{"formula": "amorphous Ga-Zn oxide (Ga:Zn = 1:5)", "case": "Zn atom (bonded to 4 O; 3.82 Å from the defect) at interstitial H (charge -1; as H on metal; nearest metals Zn at 1.6 Å, Zn at 1.6 Å, Zn at 2.8 Å, Zn at 2.9 Å and Zn at 3.2 Å)", "xc": "LAK on r2SCAN geometries", "remark": "such values missed their lab check; a learned potential made the glass; usually not the lowest form at this charge; includes a lasting rearrangement of the glass", "⁶⁷Zn quadrupole coupling constant (C_Q) [MHz]": 19.1}
{"formula": "amorphous InGaZnO_x (In/Ga/Zn molar ratio 2/1/3)", "case": "Zn atom (bonded to 4 O; 3.63 Å from the defect) at an O vacancy (charge +2; the missing O was bonded to 2 In and 1 Zn; nearest metals In at 2.3 Å, In at 2.5 Å, Zn at 2.8 Å, Ga at 2.9 Å and Ga at 3.0 Å)", "xc": "LAK on r2SCAN geometries", "remark": "such values missed their lab check; a learned potential made the glass", "⁶⁷Zn quadrupole coupling constant (C_Q) [MHz]": 19.0}
{"formula": "amorphous Ga-Zn mixed oxide with a molar Ga-to-Zn ratio of 1:1", "case": "Zn atom (bonded to 4 O at 1.95 to 2.06 Å), defect-free, melt-quenched sample 6", "xc": "r2SCAN meta-GGA", "remark": "such values missed their lab check; a learned potential made the glass", "⁶⁷Zn quadrupole coupling constant (C_Q) [MHz]": 7.4, "electric field gradient asymmetry parameter": 0.03}
{"formula": "amorphous In-Zn oxide (In:Zn = 1:5)", "case": "Zn atom (bonded to 4 O; 3.50 Å from the defect) at an O vacancy (charge +2; the missing O was bonded to 2 In and 2 Zn; nearest metals In at 2.2 Å, Zn at 2.2 Å, In at 2.4 Å, Zn at 2.5 Å and Zn at 3.2 Å)", "xc": "LAK on r2SCAN geometries", "remark": "such values missed their lab check; a learned potential made the glass; the structure isn't a minimum in HSE06", "⁶⁷Zn quadrupole coupling constant (C_Q) [MHz]": 33.9}
{"formula": "amorphous In-Zn oxide (In:Zn = 1:2)", "case": "Zn atom (bonded to 4 O; 2.27 Å from the defect) at interstitial H (charge +1; as a hydroxyl; nearest metals Zn at 2.3 Å, In at 2.7 Å, Zn at 2.8 Å, In at 2.9 Å and Zn at 3.0 Å)", "xc": "r2SCAN meta-GGA", "remark": "such values missed their lab check; a learned potential made the glass; includes a lasting rearrangement of the glass", "⁶⁷Zn quadrupole coupling constant (C_Q) [MHz]": -23.9, "electric field gradient asymmetry parameter": 0.63}
{"formula": "amorphous In-Ga-Zn oxide (In:Ga:Zn = 1:4:1)", "case": "Zn atom (bonded to 4 O; 2.74 Å from the defect) at interstitial H (charge -1; as H on metal; nearest metals Ga at 1.6 Å, Zn at 2.7 Å, Ga at 3.1 Å, Ga at 3.2 Å and Zn at 3.3 Å)", "xc": "LAK on r2SCAN geometries", "remark": "such values missed their lab check; a learned potential made the glass; usually not the lowest form at this charge", "⁶⁷Zn quadrupole coupling constant (C_Q) [MHz]": 21.9}
{"formula": "amorphous InGaZnO_x (In/Ga/Zn molar ratio 1/3/6)", "case": "Zn atom (bonded to 4 O; 3.60 Å from the defect) at interstitial H (charge -1; as a hydroxyl; nearest metals Zn at 2.3 Å, Zn at 2.5 Å, Ga at 2.6 Å, Ga at 2.6 Å and Zn at 2.7 Å)", "xc": "r2SCAN meta-GGA", "remark": "such values missed their lab check; a learned potential made the glass; it may ionize in a larger cell; metals trap two of the electrons, and in HSE06 such forms are almost never as stable as charge +1", "⁶⁷Zn quadrupole coupling constant (C_Q) [MHz]": -25.5, "electric field gradient asymmetry parameter": 0.58}
{"formula": "amorphous In-Zn mixed oxide with a molar In-to-Zn ratio of 1:3", "case": "Zn atom (bonded to 5 O at 1.93 to 2.45 Å), defect-free, melt-quenched sample 7", "xc": "r2SCAN meta-GGA", "remark": "such values missed their lab check; a learned potential made the glass", "⁶⁷Zn quadrupole coupling constant (C_Q) [MHz]": 29.4, "electric field gradient asymmetry parameter": 0.28}
{"formula": "amorphous Ga-Zn mixed oxide with a molar Ga-to-Zn ratio of 1:2", "case": "Zn atom (bonded to 3 O; to 4 O without the defect; 3.26 Å from the defect) at an O vacancy (charge +2; the missing O was bonded to 3 Zn; nearest metals Zn at 1.8 Å, Zn at 1.9 Å, Ga at 3.0 Å, Ga at 3.1 Å and Ga at 3.2 Å)", "xc": "HSE06 on r2SCAN geometries", "remark": "such values missed their lab check; a learned potential made the glass; includes a lasting rearrangement of the glass", "⁶⁷Zn quadrupole coupling constant (C_Q) [MHz]": 53.6}
{"formula": "amorphous InGaZnO_x (In/Ga/Zn molar ratio 5/1/6)", "case": "Zn atom (bonded to 4 O at 1.91 to 2.04 Å), defect-free, melt-quenched sample 5", "xc": "r2SCAN meta-GGA", "remark": "such values missed their lab check; a learned potential made the glass", "⁶⁷Zn quadrupole coupling constant (C_Q) [MHz]": 16.7, "electric field gradient asymmetry parameter": 0.39}
{"formula": "amorphous phase of InGaZnO4 (3 K/ps quench)", "case": "Zn atom (with a share of the trapped electrons; neighbours O at 1.98, 2.01 and 2.08 Å; nearest metal Ga at 2.50 Å; 1.42 Å from the defect) at an O vacancy with one H 2.4 Å away (charge -1; as H on metal; the missing O was bonded to 2 Ga and 1 Zn; the metals nearest to the vacant site are Zn at 1.4 Å, Ga at 1.4 Å, Ga at 2.0 Å, Zn at 3.4 Å and Zn at 3.7 Å)", "xc": "HSE06 on r2SCAN geometries", "remark": "such values missed their lab check; a learned potential made the glass; it may ionize in a larger cell; metals trap two of the electrons, and in HSE06 such forms are almost never as stable as charge +1", "⁶⁷Zn quadrupole coupling constant (C_Q) [MHz]": -14.5, "electric field gradient asymmetry parameter": 0.22}
{"formula": "amorphous In-Zn mixed oxide with a molar In-to-Zn ratio of 1:1", "case": "Zn atom (bonded to 4 O; 3.29 Å from the defect) at an O vacancy (charge 0; the missing O was bonded to 3 In; nearest metals In at 2.0 Å, In at 2.3 Å, In at 2.6 Å, Zn at 3.2 Å and Zn at 3.3 Å)", "xc": "r2SCAN meta-GGA", "remark": "such values missed their lab check; a learned potential made the glass; it may ionize in a larger cell; the sign means little, as η is near 1", "⁶⁷Zn quadrupole coupling constant (C_Q) [MHz]": 26.9, "electric field gradient asymmetry parameter": 0.97}
{"formula": "amorphous In-Zn mixed oxide with a molar In-to-Zn ratio of 2:1", "case": "Zn atom (bonded to 4 O; 3.52 Å from the defect) at an O vacancy holding two H (charge +2; as one H on metal and a hydroxyl; the missing O was bonded to 4 In; nearest metals In at 1.9 Å, In at 2.4 Å, In at 2.5 Å, In at 2.9 Å and Zn at 3.5 Å)", "xc": "LAK on r2SCAN geometries", "remark": "such values missed their lab check; a learned potential made the glass", "⁶⁷Zn quadrupole coupling constant (C_Q) [MHz]": 10.7}
{"formula": "amorphous Ga-Zn mixed oxide with a molar Ga-to-Zn ratio of 2:1", "case": "Zn atom (bonded to 4 O at 1.89 to 2.12 Å), defect-free, melt-quenched sample 6", "xc": "HSE06 on r2SCAN geometries", "remark": "such values missed their lab check; a learned potential made the glass; the sign means little, as η is near 1", "⁶⁷Zn quadrupole coupling constant (C_Q) [MHz]": 18.3}